hexagonal Ta$_4$InGeN$_2$ (P$\bar{6}$m2, hexagonal) (constrained to the V$_4$InGeN$_2$ lattice) was studied in DFT-PBEsol, where its calculated band gap equals 0.0 eV. tetragonal YHfAu$_4$ (P4/mmm, tetragonal) was studied in rev-vdW-DF2, where its DOS within ~0.2 eV of E$_F$ equals 0.332 states/eV per atom. hexagonal Rh$_2$Cu$_3$Al$_3$ (P$\bar{6}$2m, hexagonal) was studied in SevenNet-l3i5 (machine-learned potential), where its formation energy from the elements equals -0.5 eV per atom. tetragonal CaSn$_2$S$_3$ (I4/mmm, tetragonal) was studied in PET-OMAD-S (machine-learned potential), where its lowest optical phonon frequency at Γ (imaginary shown as negative) equals 48.45 1/cm. Experiment gives unstrained AlN (P63mc) a refractive index of 2.1 (infrared). cubic AlN (F$\bar{4}$3m, cubic) (uniaxial strain ε = -3% along [110]) was studied in G0W0+BSE, where its BSE refractive index at 589 nm equals 2.191. tetragonal SrAg$_2$PtGe (I4mm, tetragonal) was studied in DFT-r2SCAN, where its mass per unit volume equals 8.915 g cm⁻³, its avg. NN distance r$_{NN}$ equals 2.644 Å, its lattice parameter along the a axis equals 4.308 Å, its unit cell dimension c equals 11.46 Å and its average of the 8 shortest interatomic distances from the Ag site equals 2.889 Å. Within DFT-HSE06, tetragonal CuSn$_2$ (I4/mcm, tetragonal) is found to have a calculated band gap of 0.0 eV. cubic SrPd$_7$ (Fm$\bar{3}$m, cubic) was studied in SevenNet-l3i5 (machine-learned potential), where its Voigt–Reuss–Hill shear modulus equals 32.84 GPa, its polycrystalline Young's modulus (Hill) equals 90.93 GPa, its elastic stiffness c11 equals 152.1 GPa, its elastic stiffness c12 equals 120.4 GPa, its elastic stiffness c44 equals 53.26 GPa and its VRH Poisson's ratio equals 0.384. Within DFT (LDA), rhombohedral Al$_2$N (R$\bar{3}$m, rhombohedral) is found to have a DOS within ~0.2 eV of E$_F$ of 0.179 states/eV per atom. fluorite CeO$_2$ ((111) biaxial strain, ε = +1.5%) was studied in optPBE-vdW, where its strain energy equals 3.558 meV atom⁻¹ and its mean in-plane stress (negative in compression) equals 2.947 GPa. Within DFT-r2SCAN, cubic PdGaAl (F$\bar{4}$3m, cubic) is found to have a lowest optical phonon frequency at Γ (imaginary shown as negative) of 177.3 1/cm and an electron mean free path (EMFP) at room temperature of 9.823 nm. Within DFT-r2SCAN, hexagonal NbPt$_3$ (P6$_3$/mmc, hexagonal) is found to have a mass per unit volume of 17.99 g cm⁻³, an avg. NN distance r$_{NN}$ of 2.759 Å, a lattice parameter along the a axis of 5.569 Å, a unit cell dimension c of 4.663 Å and an average bond length from Nb to its 12 closest atoms of 2.803 Å. tetragonal Y$_3$Co$_2$Ga (P4/mmm, tetragonal) ((001) biaxial strain, ε = -2.25%) was studied in DFT-HSE06, where its magnetic moment per atom equals 0.2 μ_B/atom. Within DFT-HSE06, hexagonal ordered RbAgSe$_{0.5}$Te$_{0.5}$ (P$\bar{6}$m2, hexagonal) is found to have a calculated minimum direct band gap of 0.711 eV. hexagonal Pd$_2$Si$_3$ (P6$_3$/mmc, hexagonal) was studied in DFT-r2SCAN, where its volume equals 16 Å³ per atom. hexagonal BaHOI (P6$_3$mc, hexagonal) was studied in DFT-PBEsol, where its elastic stiffness c13 equals 13.64 GPa, its elastic stiffness c33 equals 58.43 GPa, its elastic stiffness c44 equals 2.84 GPa and its VRH Poisson's ratio equals 0.373.